First-principles data

| compound | case | method | remark | activation barrier [eV] | reverse barrier (from the adsorbed products) [eV] | overall barrier (largest rise from any state to a later one, desorption included) [eV] |
|---|---|---|---|---|---|---|
| hydroxylated α-Al$_{2}$O$_{3}$(0001) surface (15.3 bridging OH nm⁻²) | reaction O-H* + O-SiCl3* → (O)2SiCl2* + HCl (later ligand exchange; following O-H* + SiCl4 → O-SiCl3* + HCl; the grafted Si is bonded to one O of the surface), cell cross-section 1.37 nm² parallel to the surface | RPBE//r2SCAN+rVV10 | r2SCAN+rVV10 missed its lab check on barriers | 0.88 | 0.45 | 0.88 |